Computed values

Mn5Ni [No. 189] by PET-OMat-S (machine-learned potential) → ΔH_f 0.0 eV/atom
TaFeCo4 [No. 216] by SCAN+rVV10 (remark: doubtful: it includes the strain energy of another functional's geometry) → ΔH_f -0.1 eV/atom
Ni2AuAgSn4 [P2/m] by r²SCAN → ΔH_f -0.1 eV/atom
Ba2Ag4InPb3 [P-4m2] by GGA-PBEsol → ΔH_f -0.3 eV/atom